SevenNet-0+D3(BJ) (machine-learned potential) run on CuRb2F5 [P4/mmm, No. 123], neutral vacancy on the copper sublattice, 32-atom supercell, referenced to the pure elements finished: formation energy = 6.1 eV
PBEsol+D3 run on CSiO4 [P21, No. 4], neutral vacancy on the oxygen sublattice (site 2 of 4), 24-atom supercell, referenced to the pure elements (remark: doubtful: it includes the strain energy of another functional's geometry) finished: formation energy = 4.6 eV
LDA run on Cd3Zn4Se7 [R3], neutral Cd vacancy, 42-atom cell, from the pure elements (remark: doubtful: it includes the strain energy of another functional's geometry) finished: formation energy = 3.3 eV
HSE06 run on Al3AgNi2 [P4/mmm, No. 123], neutral nickel-on-silver antisite defect, 24-atom supercell, referenced to the pure elements (remark: doubtful: it includes the strain energy of another functional's geometry) finished: formation energy = -0.6 eV
PET-OMat-S (machine-learned potential) run on Ga9ZrSc2 [P4/mmm, No. 123], neutral carbon interstitial, 48-atom supercell, referenced to the pure elements finished: formation energy = 1.9 eV
r2SCAN+D3(BJ) run on TaP [I41md, No. 109], neutral tantalum interstitial, tantalum-rich, 36 atoms/cell finished: formation energy = 6.8 eV
WC run on Al3V12Ge [Pmmm, No. 47], neutral vacancy on the vanadium sublattice (site 3 of 5), 32-atom supercell, referenced to the pure elements (remark: doubtful: it includes the strain energy of another functional's geometry) finished: formation energy = 2.6 eV
HSE06 run on Ca2MgPd3Sb4 [P-4m2], neutral Ca interstitial, 30-atom cell, from the pure elements (remark: doubtful: it includes the strain energy of another functional's geometry) finished: formation energy = 0.9 eV
PET-OMAD-S (machine-learned potential) run on RhRuLaAs2 [I-4m2, No. 119], neutral ruthenium interstitial, 25-atom supercell, referenced to the pure elements (remark: doubtful: it relaxed to a cell whose proportions differ from the given one's by over 8%) finished: formation energy = 2.3 eV
PET-MAD-S 1.6 (machine-learned potential) run on Al2In2NAs3 [Amm2, No. 38], neutral aluminum-on-arsenic antisite defect (site 1 of 2), 32-atom supercell, referenced to the pure elements finished: formation energy = 2.1 eV
OFR2 run on AlZn2SrSi [I4mm, No. 107], neutral vacancy on the aluminum sublattice, 25-atom supercell, referenced to the pure elements (remark: doubtful: it includes the strain energy of another functional's geometry) finished: formation energy = 1.4 eV
SevenNet-l3i5 (machine-learned potential) run on ordered PbS0.25Se0.75 [Imm2, No. 44], neutral vacancy on the selenium sublattice (site 1 of 2), 32-atom supercell, referenced to the pure elements finished: formation energy = 1.9 eV
rVV10 run on WSSe [Pmma, No. 51], neutral vacancy on the tungsten sublattice (next to 4 S and 2 Se), 24-atom supercell, referenced to the pure elements finished: formation energy = 4.9 eV
r²SCAN run on BiNaCs2Cl6 [Fm-3m, No. 225], neutral vacancy on the chlorine sublattice, 30-atom supercell, referenced to the pure elements finished: formation energy = 3.1 eV
HSE06 run on NiPdLaSb2 [P4/nmm, No. 129], neutral vacancy on the palladium sublattice, 30-atom supercell, referenced to the pure elements (remark: doubtful: it includes the strain energy of another functional's geometry) finished: formation energy = 1.6 eV
r²SCAN run on Ni4PtCo2Fe [Pmmm, No. 47], neutral vacancy on the nickel sublattice (next to 4 Co, 4 Fe and 4 Ni), 32-atom supercell, referenced to the pure elements finished: formation energy = 2.0 eV
PET-OMat-S (machine-learned potential) run on Sc6Si2Te3Se [P-1], neutral Te vacancy (site 1 of 2), 36-atom cell, from the pure elements finished: formation energy = 3.4 eV
PBEsol run on Al3PdTa2 [P63/mmc, No. 194], neutral palladium-on-aluminum antisite defect, 36-atom supercell, referenced to the pure elements finished: formation energy = 0.4 eV
LDA run on AuAsS4 [P-1, No. 2], neutral gold-on-sulfur antisite defect (site 3 of 4), 36-atom supercell, referenced to the pure elements (remark: doubtful: it includes the strain energy of another functional's geometry) finished: formation energy = 1.2 eV
r2SCAN+SOC run on SnAgAu6 [P-6m2, No. 187], neutral silver interstitial, 24-atom supercell, referenced to the pure elements (remark: doubtful: it includes the strain energy of another functional's geometry) finished: formation energy = 1.7 eV
PET-OMAD-S (machine-learned potential) run on SnPd4BaP2 [P4/mmm, No. 123], neutral palladium-on-tin antisite defect, 32-atom supercell, referenced to the pure elements finished: formation energy = 1.9 eV
SOGGA11 run on Sn6InCu3Au2 [P-3m1, No. 164], neutral vacancy on the tin sublattice (site 2 of 3), 36-atom supercell, referenced to the pure elements (remark: doubtful: it includes the strain energy of another functional's geometry) finished: formation energy = 1.4 eV
PET-MAD-S 1.6 (machine-learned potential) run on GaAg6Au5 [C2/m, No. 12], neutral vacancy on the gold sublattice (next to 6 Ag and 6 Au), 36-atom supercell, referenced to the pure elements finished: formation energy = 0.8 eV
HSE06 run on Pd5Sn [Cmmm], neutral Pd vacancy (site 1 of 3), 36-atom cell, Pd-rich (remark: doubtful: it includes the strain energy of another functional's geometry) finished: formation energy = 0.9 eV
HSE06 run on Ti2La5O12 [C2/m, No. 12], neutral vacancy on the titanium sublattice, 38-atom supercell, referenced to the pure elements (remark: doubtful: it includes the strain energy of another functional's geometry) finished: formation energy = 19.0 eV
SevenNet-l3i5 (machine-learned potential) run on BiSc2LaO6 [Pmm2, No. 25], neutral vacancy on the scandium sublattice, 30-atom supercell, referenced to the pure elements finished: formation energy = 11.5 eV
r²SCAN run on Zn4AuPtLa2 [Amm2, No. 38], neutral vacancy on the lanthanum sublattice (next to 3 Au and 10 Zn), 32-atom supercell, referenced to the pure elements finished: formation energy = 2.6 eV
SCAN+rVV10 run on HfN [P63/mmc, No. 194], neutral carbon interstitial, nitrogen-rich, 36 atoms/cell (remark: doubtful: it includes the strain energy of another functional's geometry) finished: formation energy = 4.3 eV
MS-B86bl run on CoIrScB2 [I-4m2, No. 119], neutral iridium-on-cobalt antisite defect, 25-atom supercell, referenced to the pure elements (remark: doubtful: it includes the strain energy of another functional's geometry) finished: formation energy = 0.0 eV
HSE06 run on Nb2Cs5S4Br9 [Immm, No. 71], neutral niobium-on-bromine antisite defect (site 1 of 3), 40-atom supercell, referenced to the pure elements finished: formation energy = 9.0 eV
MACE-MPA-0 (machine-learned potential) run on Ir2TaMg [P4/mmm, No. 123], neutral tantalum-on-magnesium antisite defect, 32-atom supercell, referenced to the pure elements finished: formation energy = -0.1 eV
r²SCAN run on YAlSi2 [P-3m1], neutral Si vacancy (3-fold site), 32-atom cell, from the pure elements (remark: doubtful) finished: formation energy = -0.2 eV